DFT results

| crystal | space group | case | theory | result |
|---|---|---|---|---|
| In2AsSb | P4/nmm | (100) surface, 8.5 Å film | DFT (PBEsol) | mean distance to the nearest neighbour 2.799 Å; distance between the film's outermost nuclei 6.322 Å; shortest distance between two atoms 2.632 Å |
| K5AuCl4 | C2/m, no. 12 | (110) surface, 12.6 Å thick film | hybrid DFT (HSE06) | mean distance to the nearest neighbour 3.044 Å; distance between the film's outermost nuclei 11.77 Å; shortest distance between two atoms 2.882 Å |
| MgCu5 | C2/m, no. 12 | (100) surface, 15.5 Å thick film | DFT (r2SCAN) | mean distance to the nearest neighbour 2.503 Å; distance between the film's outermost nuclei 14.06 Å; shortest distance between two atoms 2.414 Å |
| La2SnO5 | Pbam, no. 55 | (010) surface, 9.7 Å thick film | hybrid DFT (HSE06) | mean distance to the nearest neighbour 2.193 Å; distance between the film's outermost nuclei 8.341 Å; shortest distance between two atoms 2.044 Å |
| Cs2N3Br | P4/mbm | (100) surface, 9.4 Å film | hybrid DFT (HSE06) | mean distance to the nearest neighbour 2.260 Å; distance between the film's outermost nuclei 7.844 Å; shortest distance between two atoms 1.163 Å |
| Ta2W3 | - | (001) surface slab, around 8 Å thick, {100} surface in the parent cubic setting, substitutional Mo on the outermost W sites | DFT (PBEsol) | mean distance to the nearest neighbour 2.686 Å; height between the outermost atoms 6.070 Å; distance from a replaced site to the nearest atom of the rest of the film 2.662 Å |
| Sc3CuZn3Si2 | P-62m | (10-10) surface, 11.1 Å film | DFT (r2SCAN) | mean distance to the nearest neighbour 2.568 Å; distance between the film's outermost nuclei 10.01 Å; shortest distance between two atoms 2.488 Å |
| MgCoGa2 | - | (010) surface slab, approximately 7 Å thick, indexed in the ordered unit cell, with In on the outermost Ga sites | DFT (PBEsol) | mean distance to the nearest neighbour 2.446 Å; height between the outermost atoms 7.557 Å; distance from a replaced site to the nearest atom of the rest of the film 2.482 Å |
| SrCa2N2 | P-3m1, no. 164 | (11-20) surface, 9.8 Å thick film | hybrid DFT (HSE06) | mean distance to the nearest neighbour 2.380 Å; distance between the film's outermost nuclei 8.163 Å; shortest distance between two atoms 2.269 Å |
| GaTaO4 | Pbcn | (010) surface, 17.4 Å film | hybrid DFT (HSE06) | mean distance to the nearest neighbour 1.900 Å; distance between the film's outermost nuclei 16.11 Å; shortest distance between two atoms 1.836 Å |
| InGa5TeSe5 | Cm, no. 8 | two-dimensional structure, 1 ML | HSE06+D3 | mean distance to the nearest neighbour 2.486 Å; height between the outermost atoms 5.140 Å; lattice constant a 3.857 Å; lattice constant b 19.99 Å |
| Sr2Ti2AsSbOF2 | I4mm, no. 107 | (100) surface, 8.1 Å thick film | DFT (r2SCAN) | mean distance to the nearest neighbour 2.319 Å; distance between the film's outermost nuclei 6.664 Å; shortest distance between two atoms 1.924 Å |
| Au2Al | Cmc21, no. 36 | (010) surface, 13.3 Å thick film | DFT (r2SCAN) | mean distance to the nearest neighbour 2.599 Å; distance between the film's outermost nuclei 11.29 Å; shortest distance between two atoms 2.537 Å |
| BaCdBiF | P4/nmm, no. 129 | (100) surface, 4.6 Å thick film | hybrid DFT (HSE06) | mean distance to the nearest neighbour 2.706 Å; distance between the film's outermost nuclei 3.656 Å; shortest distance between two atoms 2.525 Å |
| Cd2SnO4 | Pbam, no. 55 | (110) surface, 9.7 Å thick film | hybrid DFT (HSE06) | mean distance to the nearest neighbour 2.081 Å; distance between the film's outermost nuclei 8.154 Å; shortest distance between two atoms 1.980 Å |
| In3As2Sb | Cmc21, no. 36 | (110) surface, 13.0 Å thick film | DFT (r2SCAN) | mean distance to the nearest neighbour 2.651 Å; distance between the film's outermost nuclei 12.85 Å; shortest distance between two atoms 2.563 Å |
| B2PSb | R3m, no. 160 | (11-20) surface, 8.6 Å thick film | DFT (r2SCAN) | mean distance to the nearest neighbour 2.010 Å; distance between the film's outermost nuclei 7.762 Å; shortest distance between two atoms 1.895 Å |
| InGaAs2 | I-42d | (110) surface, 8.3 Å film | hybrid DFT (HSE06) | mean distance to the nearest neighbour 2.492 Å; distance between the film's outermost nuclei 6.952 Å; shortest distance between two atoms 2.427 Å |
| YbPb3 | - | (111) surface slab, ≈8 Å thick, Pb → Sn substitution at the outermost Pb sites | DFT (PBEsol) | mean distance to the nearest neighbour 3.312 Å; height between the outermost atoms 5.392 Å; distance from a replaced site to the nearest atom of the rest of the film 3.321 Å |
| Na2Ta2SeS3 | P3m1, no. 156 | (11-20) surface, 8.5 Å thick film | DFT (PBEsol) | mean distance to the nearest neighbour 2.529 Å; distance between the film's outermost nuclei 10.10 Å; shortest distance between two atoms 2.294 Å |
| Ca3RhIn3Ge2 | P-62m, no. 189 | (10-10) surface, 19.0 Å thick film | DFT (r2SCAN) | mean distance to the nearest neighbour 2.883 Å; distance between the film's outermost nuclei 17.86 Å; shortest distance between two atoms 2.772 Å |
| Fe3CoPt4 | P4/mmm, no. 123 | (110) surface, 5.7 Å thick film | DFT (r2SCAN) | mean distance to the nearest neighbour 2.630 Å; distance between the film's outermost nuclei 4.294 Å; shortest distance between two atoms 2.564 Å |
| Lu2SnCl2 | P-3m1, no. 164 | two-dimensional structure, 2L | r2SCAN+D3(BJ) | mean distance to the nearest neighbour 2.815 Å; height between the outermost atoms 15.70 Å; mean spacing of the layers 9.242 Å |
| TiAlV2C4 | C2/m, no. 12 | (010) surface, 4.4 Å thick film | DFT (r2SCAN) | mean distance to the nearest neighbour 1.967 Å; shortest distance between two atoms 1.890 Å |
| SiO2 | P21/c, no. 14 | (001) surface, 12.3 Å thick film | DFT (r2SCAN) | mean distance to the nearest neighbour 1.612 Å; distance between the film's outermost nuclei 11.33 Å; shortest distance between two atoms 1.598 Å |
| IrCoCuAl | F-43m, no. 216 | (110) surface, 8.2 Å thick film | DFT (r2SCAN) | mean distance to the nearest neighbour 2.489 Å; distance between the film's outermost nuclei 6.654 Å; shortest distance between two atoms 2.460 Å |
| AgBrCl | Cm, no. 8 | two-dimensional structure, 4L | r2SCAN+D3(BJ) | mean distance to the nearest neighbour 2.513 Å; height between the outermost atoms 20.30 Å; mean spacing of the layers 5.763 Å |
| Ti2NbRu6Al3 | P-3m1 | (10-10) surface, 7.4 Å film | DFT (r2SCAN) | mean distance to the nearest neighbour 2.511 Å; distance between the film's outermost nuclei 6.075 Å; shortest distance between two atoms 2.400 Å |
| TiSiGe | Fdd2, no. 43 | (010) surface, 4.3 Å thick film | DFT (r2SCAN) | mean distance to the nearest neighbour 2.486 Å; distance between the film's outermost nuclei 2.714 Å; shortest distance between two atoms 2.474 Å |
| Co6Al5Ge | Cmmm, no. 65 | (010) surface, 18.0 Å thick film | DFT (PBEsol) | mean distance to the nearest neighbour 2.409 Å; distance between the film's outermost nuclei 16.48 Å; shortest distance between two atoms 2.319 Å |
| ZnGePAs | Cc, no. 9 | (010) surface, 7.8 Å thick film | hybrid DFT (HSE06) | mean distance to the nearest neighbour 2.336 Å; distance between the film's outermost nuclei 6.623 Å; shortest distance between two atoms 2.217 Å |
| MgCdS2 | Cm, no. 8 | (010) surface, 4.1 Å thick film | hybrid DFT (HSE06) | mean distance to the nearest neighbour 2.387 Å; distance between the film's outermost nuclei 2.498 Å; shortest distance between two atoms 2.359 Å |